First-principles data

a-In–Ga–Zn–O with cation ratio In:Ga:Zn = 2:1:3, O atom (neighbours Zn at 1.98 Å (which has 3 O), In at 2.09 Å (5 O), In at 2.16 Å (6 O), In at 2.23 Å (4 O); 2.53 Å from the defect) at an O vacancy holding one H (charge 0; as H on metal; the missing O was bonded to 2 In and 2 Zn; nearest metals Zn at 1.9 Å, In at 2.0 Å, Zn at 2.0 Å, In at 2.5 Å and In at 3.5 Å) | HSE06 on r2SCAN geometries (remark: not checked against measurements; a learned potential made the glass; it may ionize in a larger cell; this form is never the stable one in HSE06) | ¹⁷O Fermi contact term: -49.2 MHz | ¹⁷O hyperfine coupling Axx (smallest-magnitude principal value): -39.8 MHz | oxygen-17 principal hyperfine parameter A of intermediate magnitude: -40.1 MHz | ¹⁷O hyperfine principal value (largest in magnitude): -67.5 MHz
BF3 adsorbed on bare TiN(111), ending in Ti, coverage 1.08 per nm², intact | r2SCAN+rVV10 (remark: the slab's magnetism is unchecked; the slab's magnetism is probably much exaggerated) | closest bonding distance of adsorbate B to surface Ti: 2.43 Å | closest bonding distance of adsorbate F to surface Ti: 2.19 Å | largest Δr(B–F) upon adsorption: 0.108 Å
InGaZnO4 in the amorphous state, In atom (with a share of the trapped electrons; neighbours O at 2.16, 2.21, 2.32 and 2.33 Å; nearest metal Zn at 2.73 Å; 1.9 Å from the defect) at an O vacancy (charge 0; the missing O was bonded to 2 In, 1 Ga and 1 Zn; nearest metals In at 1.9 Å, Zn at 2.0 Å, Ga at 2.0 Å, In at 2.1 Å and Zn at 3.3 Å) | LAK on r2SCAN geometries (remark: such values missed their lab check, which had only other elements; a learned potential made the glass; the sign means little, as η is near 1) | ¹¹⁵In quadrupolar coupling constant C_Q: 213 MHz | η (EFG): 0.84
Co_5 on graphene, lowest-lying isomer found, unreacted with the support | DFT-PBEsol (remark: the same calculation in r2SCAN+rVV10 missed its lab check) | Eb = [n E_adatom/slab − E_cluster/slab − (n − 1) E_slab]/n: 1.41 eV | energy to remove one atom from the cluster as an isolated adatom: 1.55 eV | formation energy per atom relative to the bulk metal: 2.64 eV | average energy per atom needed to remove all atoms of the cluster from the surface to vacuum as free atoms: 3.18 eV | energy required to break up into separate 3- and 2-atom clusters on the surface: 2.34 eV
Al1 N1, oxygen in an interstitial position, spin-1/2 center with charge -1, near-Cs symmetry | PBEsol on HSE06 geometries (remark: this charge is never the stable one) | net spin magnetization summed over all Al sites: 0.06 electrons | net spin magnetization summed over all N sites: 0.70 electrons | net spin magnetization summed over all O sites: 0.24 electrons
the reaction CO2* → CO* + O* on Al/Ir-terminated IrAl(110) | RPBE//rev-vdW-DF2 (remark: not checked against measurements) | ΔE_rxn (species adsorbed separately): -1.40 eV
clean W(110) surface, reaction C6H13S* → C6H12 + SH* at a full inhibitor layer of hexanethiol (bound by HexSH → C6H13S* + ½ H2; 6.1 per nm²), cell footprint 1.48 nm² | r2SCAN+rVV10 (remark: the reference surface relaxed to a lower form; the saddle may be that of another motion) | H–S separation at the saddle point for the bond that forms: 1.53 Å | dTS(S–C) of the bond cleaved in the reaction: 3.27 Å | dTS(C–H) of the bond cleaved in the reaction: 1.57 Å | lower bound on ν_imag of the transition state: 795 cm^-1
Si vacancy on Si-terminated fluorite CoSi2(111), unreconstructed surface, lowest-energy termination | RPBE + transition-state theory with r2SCAN vibrations (remark: the same calculation in r2SCAN missed its lab check on pure metals' adatoms; the vibrations may not be converged with the k-points; the vibrations' electronic state is unsure; this ideal face wouldn't be stable in equilibrium) | log10 D of the defect itself, not weighted by its concentration, in cm²/s at 300 °C: -10.2 | log10 of the surface-layer thickness–diffusivity product for mass transport (δD, cm^3 s^-1), 100 °C, at exact stoichiometry: -37.9 | log10 of the surface-layer thickness–diffusivity product for mass transport (δD, cm^3 s^-1), 300 °C, at exact stoichiometry: -28.3 | log10 of the surface-layer thickness–diffusivity product for mass transport (δD, cm^3 s^-1), 400 °C, at exact stoichiometry: -25.6